Simulation summary

formula & symmetry & case & functional & remark & result \\
\hline
ordered Hf$_{0.25}$Zr$_{0.75}$O$_{2}$ & P1 & - & HSE06 hybrid DFT & doubtful: it includes the strain energy of another functional's geometry & energy of mixing from HfO2 and ZrO2 in the P21/c structure 0.640 meV/atom \\
OsPdBi & F-43m & - & r2SCAN-L & - & volume 20.7 Å³ per atom \\
ScTiO & P4/nmm & - & r2SCAN+rVV10 & - & volume 13.1 Å³ per atom \\
TiAg2 & P4/nmm & - & PET-MAD-S 1.6 (machine-learned potential) & without LO-TO splitting & highest zone-center phonon 316 cm⁻¹ \\
ordered Cd$_{0.75}$Hg$_{0.25}$S$_{0.5}$Se$_{0.5}$ & R3m & - & DFT-LDA & - & formation energy -0.50 eV per atom \\
SrMg$_{2}$Zn$_{2}$ & C2/m & - & GGA-PBEsol & - & lowest optical phonon at the zone centre (negative if imaginary) 86.06 cm⁻¹; electron-phonon coupling constant λ 0.421; electrons' mean free path at 300 K 7.476 nm \\
BaY & P-3m1 & - & HSE06 hybrid DFT & - & density of states within about 0.2 eV of the Fermi level 1.202 states/eV per atom \\
As$_{4}$Se$_{3}$ & R-3m & at p = 4.5 GPa & MACE-MPA-0+D3(BJ) (machine-learned potential) & without LO-TO splitting & highest zone-center phonon 246 cm⁻¹ \\
BSb & R-3m & - & GGA-PBEsol & - & volume 18.2 Å³ per atom \\
BaSr$_{2}$In$_{3}$Sn$_{3}$H$_{3}$ & R3 & - & PBE0+SOC & - & volume 25.4 Å³ per atom \\
Pt$_{3}$TeS$_{2}$Se$_{3}$ & Cm & under uniaxial strain of -3% in the [010] direction & vdW-DF3-opt1 & - & density of states within about 0.2 eV of the Fermi level 0.114 states/eV per atom \\
SnPtMo$_{2}$S$_{8}$ & P-6m2 & - & BEEF-vdW & doubtful: it relaxed to a cell whose proportions differ from the given one's by over 8% & density of states within about 0.4 eV of the Fermi level 0.265 states/eV per atom \\